Computed values

crystal & system & method & remark & equilibrium defect charge for any Fermi-level position within the band gap of monolayer MoS2 [e] \\
\hline
interstitial oxygen close to the interface of a-Al2O3 on 1L MoS2 & 0.2 Å into the monolayer MoS2 from interface 1, bonded to 1 S at charge 0, bonded to 1 Al + 1 S at charge -2 & TASK & one site in one model; shallow levels aren't counted; includes a wider rearrangement of the stack & 0.00 \\